Calculated properties

Calculations on the reaction IrH(PF3)4* → Ir(PF3)4* + H* on Ir(111) precovered with 5.0 P per nm² (1.61 nm² cell) with harmonic transition-state theory on rev-vdW-DF2 (remark: this method missed its lab check on clean surfaces' barriers) yield a log10 of the forward rate constant in s⁻¹ (200 °C) of -0.5, a log10 of the forward rate constant in s⁻¹ (300 °C) of 2.0, a log10 of the forward rate constant in s⁻¹ (400 °C) of 3.8, a log10 of the backward rate constant in s⁻¹ (300 °C, per site at unit coverages) of -1.2 and a log10 of the reaction probability per collision from the gas (300 °C) of -11.7. Calculations on the reaction MoI4* → MoI3* + I* on Mo(110) precovered with 10.7 Si per nm² (1.12 nm² cell) with harmonic transition-state theory on RPBE//rev-vdW-DF2 (remark: an adsorbed state may be short-lived; may be too fast, as any rise to the separated fragments isn't counted) yield a log10 of the forward rate constant in s⁻¹ (200 °C) of 12.0, a log10 of the forward rate constant in s⁻¹ (300 °C) of 12.1 and a log10 of the forward rate constant in s⁻¹ (400 °C) of 12.1. With harmonic transition-state theory on r²SCAN+rVV10//rev-vdW-DF2, we obtain for the reaction Al(C2H5)(Cp)* → Al(Cp)* + C2H5* on Al/Ru-terminated RuAl(110) (remark: the same calculation in rev-vdW-DF2 missed its lab check on barriers; an adsorbate's ring lies on the surface, and has nearly left its metal; the slab's lower magnetic state isn't used) a log10 of the forward rate constant in s⁻¹ (200 °C) of 6.6, a log10 of the forward rate constant in s⁻¹ (300 °C) of 7.5, a log10 of the forward rate constant in s⁻¹ (400 °C) of 8.1 and a log10 of the backward rate constant in s⁻¹ (300 °C, per site at unit coverages) of 9.3. With harmonic transition-state theory on optB88-vdW//rev-vdW-DF2, we obtain for adsorbed N2H4 → adsorbed NH2NH + adsorbed H on Ru(10-15) bearing 1.2 adsorbed chd per nm² (1.69 nm² cell, chd: 1,3-cyclohexadiene) (remark: the same calculation in rev-vdW-DF2 missed its lab check on clean surfaces' barriers) a log10 of the forward rate constant in s⁻¹ (200 °C) of 7.1, a log10 of the forward rate constant in s⁻¹ (300 °C) of 8.1, a log10 of the forward rate constant in s⁻¹ (400 °C) of 8.9 and a log10 of the backward rate constant in s⁻¹ (300 °C, per site at unit coverages) of 1.1. With harmonic transition-state theory on optB88-vdW//rev-vdW-DF2, we obtain for the reaction Hf(CH3)(Cp)* → Hf(CH3)* + (Cp)* on Hf/N-terminated HfN(100) (remark: the same calculation in rev-vdW-DF2 missed its lab check on barriers; DFT didn't follow the whole path) a log10 of the forward rate constant in s⁻¹ (200 °C) of -2.6, a log10 of the forward rate constant in s⁻¹ (300 °C) of 0.1, a log10 of the forward rate constant in s⁻¹ (400 °C) of 1.9 and a log10 of the backward rate constant in s⁻¹ (300 °C, per site at unit coverages) of 9.2. With harmonic transition-state theory on r²SCAN+rVV10//rev-vdW-DF2, we obtain for the reaction Rh(CO)* → Rh* + CO* on Si-terminated MnP-type RhSi(011) (axes b < a < c) precovered with 15.2 Si per nm² (1.58 nm² cell) (remark: the same calculation in rev-vdW-DF2 missed its lab check on clean surfaces' barriers; the surface itself rearranges) a log10 of the forward rate constant in s⁻¹ (200 °C) of -1.0, a log10 of the forward rate constant in s⁻¹ (300 °C) of 1.3 and a log10 of the forward rate constant in s⁻¹ (400 °C) of 2.9. With harmonic transition-state theory on r²SCAN+rVV10//rev-vdW-DF2, we obtain for CH3NH2* → CH2NH2* + H* on the Si-terminated Mo5Si3(110) surface (remark: the same calculation in rev-vdW-DF2 missed its lab check on barriers) a log10 of the forward rate constant in s⁻¹ (200 °C) of 3.2, a log10 of the forward rate constant in s⁻¹ (300 °C) of 4.8, a log10 of the forward rate constant in s⁻¹ (400 °C) of 5.8, a log10 of the backward rate constant in s⁻¹ (300 °C, per site at unit coverages) of 2.7 and a log10 of the reaction probability per collision from the gas (300 °C) of -2.4. Calculations on the reaction Ni(tmeda)Cl2* + SiH3* → Ni(tmeda)Cl* + SiH3Cl* on Ni/Si-terminated NiSi(010) (axes b < a < c) (tmeda: tetramethylethylenediamine) with harmonic transition-state theory on RPBE//rev-vdW-DF2 (remark: a pose with a barely broken bond is lower; the path may rise further; may include a sideways shift of the top layer, which this method favours; only an estimate, as no saddle converged) yield a log10 of the forward rate constant in s⁻¹ (200 °C, per site at unit coverages) of 7.0, a log10 of the forward rate constant in s⁻¹ (300 °C, per site at unit coverages) of 7.9 and a log10 of the forward rate constant in s⁻¹ (400 °C, per site at unit coverages) of 8.6. Calculations on the reaction SiClI2* → SiClI* + I* on Sc/Si-terminated ScSi(010) (axes c < a < b) with harmonic transition-state theory on optB88-vdW//rev-vdW-DF2 (remark: the same calculation in rev-vdW-DF2 missed its lab check on barriers; further bonds break past the saddle) yield a log10 of the forward rate constant in s⁻¹ (200 °C) of 12.2, a log10 of the forward rate constant in s⁻¹ (300 °C) of 12.2, a log10 of the forward rate constant in s⁻¹ (400 °C) of 12.2 and a log10 of the backward rate constant in s⁻¹ (300 °C, per site at unit coverages) of 3.4. With harmonic transition-state theory on RPBE//rev-vdW-DF2, we obtain for bond cleavage in adsorbed MoI2 yielding MoI* + I* on the Mo/Si termination of tetragonal MoSi2(110) (remark: the saddle has no imaginary mode on a rigid slab) a log10 of the forward rate constant in s⁻¹ (200 °C) of 4.4, a log10 of the forward rate constant in s⁻¹ (300 °C) of 5.8, a log10 of the forward rate constant in s⁻¹ (400 °C) of 6.8 and a log10 of the backward rate constant in s⁻¹ (300 °C, per site at unit coverages) of 10.9. Calculations on the reaction CH4* → CH3* + H* on Si-terminated NbSi2(10-12) precovered with 7.8 CH3 per nm² (1.53 nm² cell) with harmonic transition-state theory on RPBE//rev-vdW-DF2 (remark: the surface itself rearranges; may include a further rebuilding of the surface) yield a log10 of the forward rate constant in s⁻¹ (200 °C) of -5.8, a log10 of the forward rate constant in s⁻¹ (300 °C) of -3.1, a log10 of the forward rate constant in s⁻¹ (400 °C) of -1.2 and a log10 of the reaction probability per collision from the gas (300 °C, if the layer doesn't block it) of -16.9. Calculations on the reaction MoHCp2* → MoH(Cp)* + (Cp)* on Mo/N-terminated β-Mo2N(001) with harmonic transition-state theory on rev-vdW-DF2 (remark: this method missed its lab check on barriers; an adsorbate's ring lies on the surface, and has nearly left its metal; no saddle, as the path falls straight to the products) yield a log10 of the forward rate constant in s⁻¹ (200 °C) of 12.3, a log10 of the forward rate constant in s⁻¹ (300 °C) of 12.4 and a log10 of the forward rate constant in s⁻¹ (400 °C) of 12.5. With harmonic transition-state theory on optB88-vdW//rev-vdW-DF2, we obtain for the elementary step SiHN(CH2CH(CH3)(O))(CH3)2* → SiH* + dmap* over Ni(111) (dmap: 1-dimethylamino-2-propoxide) (remark: the same calculation in rev-vdW-DF2 missed its lab check on barriers) a log10 of the forward rate constant in s⁻¹ (200 °C) of 11.1, a log10 of the forward rate constant in s⁻¹ (300 °C) of 11.5, a log10 of the forward rate constant in s⁻¹ (400 °C) of 11.8 and a log10 of the backward rate constant in s⁻¹ (300 °C, per site at unit coverages) of 7.6. Calculations on the reaction Co(tmeda)Cl* → CoCl* + tmeda* on Co(0001) (tmeda: tetramethylethylenediamine) with harmonic transition-state theory on rev-vdW-DF2 (remark: this method missed its lab check on barriers; a pose with a barely broken bond is lower; no saddle, and the path may rise further) yield a log10 of the forward rate constant in s⁻¹ (200 °C) of 3.2, a log10 of the forward rate constant in s⁻¹ (300 °C) of 5.0 and a log10 of the forward rate constant in s⁻¹ (400 °C) of 6.3. With harmonic transition-state theory on r²SCAN+rVV10//rev-vdW-DF2, we obtain for the reaction HCHO* → HCO* + H* on Rh(111) precovered with 1.9 (MeCp) per nm² (1.57 nm² cell) (remark: the same calculation in rev-vdW-DF2 missed its lab check on clean surfaces' barriers; the slab's lower magnetic state isn't used) a log10 of the forward rate constant in s⁻¹ (200 °C) of 13.0, a log10 of the forward rate constant in s⁻¹ (300 °C) of 13.1, a log10 of the forward rate constant in s⁻¹ (400 °C) of 13.1 and a log10 of the backward rate constant in s⁻¹ (300 °C, per site at unit coverages) of 6.1. With harmonic transition-state theory on optB88-vdW//rev-vdW-DF2, we obtain for the reaction (Cp)* → cyclo[CCHCHCHCH]* + H* on Si-terminated NiSi2(111) precovered with 5.2 CH3 per nm² (1.15 nm² cell) (remark: the same calculation in rev-vdW-DF2 missed its lab check on clean surfaces' barriers) a log10 of the forward rate constant in s⁻¹ (200 °C) of -1.1, a log10 of the forward rate constant in s⁻¹ (300 °C) of 1.3, a log10 of the forward rate constant in s⁻¹ (400 °C) of 2.9 and a log10 of the backward rate constant in s⁻¹ (300 °C, per site at unit coverages) of 2.2. Calculations on CCCC(C)O* → CCCCC* + O* on Al/Cu-terminated θ-CuAl2(101) with harmonic transition-state theory on r²SCAN+rVV10//rev-vdW-DF2 (remark: the same calculation in rev-vdW-DF2 missed its lab check on barriers; the surface itself rearranges) yield a log10 of the forward rate constant in s⁻¹ (200 °C) of 4.4, a log10 of the forward rate constant in s⁻¹ (300 °C) of 6.0, a log10 of the forward rate constant in s⁻¹ (400 °C) of 7.1 and a log10 of the backward rate constant in s⁻¹ (300 °C, per site at unit coverages) of -3.5. With harmonic transition-state theory on rev-vdW-DF2, we obtain for the reaction Al(CH3)* + H* → Al* + CH4* on Al-terminated Ni2Al3(10-11) (remark: this method missed its lab check on barriers) a log10 of the forward rate constant in s⁻¹ (200 °C, per site at unit coverages) of -6.1, a log10 of the forward rate constant in s⁻¹ (300 °C, per site at unit coverages) of -2.7, a log10 of the forward rate constant in s⁻¹ (400 °C, per site at unit coverages) of -0.4 and a log10 of the backward rate constant in s⁻¹ (300 °C, per site at unit coverages) of -1.5. Calculations on the dissociation of adsorbed SiHI into adsorbed SiI and H on the Co/Si-terminated CoSi2(110) surface with harmonic transition-state theory on r²SCAN+rVV10//rev-vdW-DF2 (remark: the same calculation in rev-vdW-DF2 missed its lab check on barriers) yield a log10 of the forward rate constant in s⁻¹ (200 °C) of 11.2, a log10 of the forward rate constant in s⁻¹ (300 °C) of 11.5, a log10 of the forward rate constant in s⁻¹ (400 °C) of 11.7 and a log10 of the backward rate constant in s⁻¹ (300 °C, per site at unit coverages) of 6.3. With harmonic transition-state theory on optB88-vdW//rev-vdW-DF2, we obtain for CH3CCH2* → CH2CCH2* + H* on the Al-terminated NiAl(100) surface (remark: the same calculation in rev-vdW-DF2 missed its lab check on barriers) a log10 of the forward rate constant in s⁻¹ (200 °C) of 3.3, a log10 of the forward rate constant in s⁻¹ (300 °C) of 4.9, a log10 of the forward rate constant in s⁻¹ (400 °C) of 6.1 and a log10 of the backward rate constant in s⁻¹ (300 °C, per site at unit coverages) of 0.4. Calculations on the reaction HCN* → CN* + H* on Pt(111) with harmonic transition-state theory on RPBE//rev-vdW-DF2 yield a log10 of the forward rate constant in s⁻¹ (200 °C) of 3.2, a log10 of the forward rate constant in s⁻¹ (300 °C) of 5.0, a log10 of the forward rate constant in s⁻¹ (400 °C) of 6.3, a log10 of the backward rate constant in s⁻¹ (300 °C, per site at unit coverages) of 5.4 and a log10 of the reaction probability per collision from the gas (300 °C) of -7.8. Calculations on the reaction Ti(N(CH3)2)2Cl2* → Ti(N(CH3)2)2Cl* + Cl* on Al-terminated γ-TiAl(110) precovered with 5.8 C2H5 per nm² (supercell area of 1.37 nm²) with harmonic transition-state theory on rev-vdW-DF2 (remark: this method missed its lab check on clean surfaces' barriers; the surface itself rearranges; the barrier may be too high, as the path starts above the reactants' lowest state; the program warned about an electronic state; the layer rearranges into a higher form than its reference, and a lower one may exist; may include a further rebuilding of the surface; may be too fast, as any rise to the separated fragments isn't counted) yield a log10 of the forward rate constant in s⁻¹ (200 °C) of -1.9, a log10 of the forward rate constant in s⁻¹ (300 °C) of 0.4 and a log10 of the forward rate constant in s⁻¹ (400 °C) of 2.0. Calculations on the reaction SiH3N(CH3)2* → N(CH3)2* + SiH3* on Si-terminated PtSi(011) (axes b < a < c) precovered with 5.1 F per nm² (supercell area of 1.58 nm²) with harmonic transition-state theory on RPBE//rev-vdW-DF2 (remark: the surface itself rearranges; the layer rearranges into a higher form than its reference, and a lower one may exist; may be too fast, as any rise to the separated fragments isn't counted) yield a log10 of the forward rate constant in s⁻¹ (200 °C) of -4.8, a log10 of the forward rate constant in s⁻¹ (300 °C) of -1.9 and a log10 of the forward rate constant in s⁻¹ (400 °C) of 0.1. With harmonic transition-state theory on optB88-vdW//rev-vdW-DF2, we obtain for the reaction Al(CH3CH(CH2)CH3)(CH3)* → Al(CH3CH(CH2)CH3)* + CH3* on Al-terminated D023-ZrAl3(110) (remark: the same calculation in rev-vdW-DF2 missed its lab check on barriers; no saddle, as the path falls straight to the products) a log10 of the forward rate constant in s⁻¹ (200 °C) of 12.6, a log10 of the forward rate constant in s⁻¹ (300 °C) of 12.6, a log10 of the forward rate constant in s⁻¹ (400 °C) of 12.5 and a log10 of the backward rate constant in s⁻¹ (300 °C, per site at unit coverages) of 11.0.